{"formula": "ScHfAu4", "sg": "C2/m", "case": "(010) surface, 7.0 Å film", "xc": "PBEsol", "specific surface energy [J/m²]": 2.01}
{"formula": "Si6GeSn5", "sg": "#8", "case": "neutral Ge_Sn (site 3 of 5), periodic cell with 36 atoms", "xc": "r2SCAN", "density of electronic states g(E) within roughly 0.4 eV on either side of the Fermi level [states/eV per atom]": 0.083}
{"formula": "In3Ga3N2As4", "sg": "#8", "case": "O_N, 1-in-6 replacement", "xc": "HSE06", "computed energy separation between the highest filled and lowest empty states [eV]": 0.000}
{"formula": "MoSi2-type Ti2Pd", "case": "Y_Ti, 1-in-18 replacement", "xc": "OFR2", "remark": "doubtful: it includes the strain energy of another functional's geometry", "ΔE_sub [eV]": 1.00}
{"formula": "Cu3AgNb4O12", "sg": "#1", "xc": "r2SCAN", "mean atomic volume [Å3/atom]": 11.3}
{"formula": "La2AgSi3", "sg": "#187", "xc": "PBEsol", "K_0 [GPa]": 86}
{"formula": "LaCoN3", "sg": "#12", "xc": "HSE06", "computed largest energy gap near the Fermi level [eV]": 1.362, "computed energy separation between the highest filled and lowest empty states [eV]": 1.362}
{"formula": "LaSnSe", "sg": "#129", "case": "(100) slab, d_slab = 8.4 Å", "xc": "BEEF-vdW", "density of electronic states g(E) within roughly 0.2 eV on either side of the Fermi level [states/eV per atom]": 0.455}
{"formula": "V2Ti2O7", "sg": "#12", "case": "(010) slab, d_slab = 12.8 Å", "xc": "r2SCAN+D3(BJ)-ATM", "electron work function [eV]": 4.71}
{"formula": "AlAsSiS", "sg": "#156", "case": "atomically thin sheet, 1-layer slab", "xc": "GW (G0W0 from HSE06)", "computed smallest valence-to-conduction band gap at the same k-point [eV]": 4.101}
{"formula": "Sn5PbO8", "sg": "#2", "xc": "mBJ", "hole conductivity effective mass (directional harmonic mean) [m₀]": 0.919}
{"formula": "La2Pd2Ge", "sg": "#127", "case": "(100) slab, d_slab = 11.3 Å", "xc": "r2SCAN+D3(BJ)-ATM", "specific surface energy [J/m²]": 1.20}